DFT results

r2SCAN predicts that Sr2Pd4CuSi3 (space group P-4m2) has a σ_abs/V for a small spherical nanoparticle in water at λ = 400–700 nm of 31 μm²/μm³ and a σ_abs/V for a small spherical nanoparticle in water at λ = 700–1350 nm of 5.6 μm²/μm³.
r2SCAN gives Cu₂Ca₄SrN₄ (space group P4/ncc, No. 130) a Bader volume averaged over Sr sites of 21.3 Å^3, a Bader volume averaged over Ca sites of 14.1 Å^3, a Bader volume averaged over Cu sites of 23.1 Å^3 and a Bader volume averaged over N sites of 19.7 Å^3.